Computed values

| formula | space group | system | method | superconducting T_c at 0.1 holes/atom (r2SCAN) [K] | anisotropic T_c at a doping of 0.1 holes per atom (r2SCAN) [K] | electron-phonon coupling strength calculated with r2SCAN at a hole concentration of 0.1 per atom | logarithmic average phonon frequency ω_log at 0.1 holes per atom in r2SCAN [meV] |
|---|---|---|---|---|---|---|---|
| rhombohedral Be1 Li1 N1 | R3m, no. 160 | carriers: holes, per-atom: 0.1 | r2SCAN | 33.7 | 33.7 | 0.90 | 49.4 |
| chalcopyrite zinc silicon phosphide | I-42d, no. 122 | carriers: holes, per-atom: 0.1 | r2SCAN | 1.7 | 1.8 | 0.45 | 22.2 |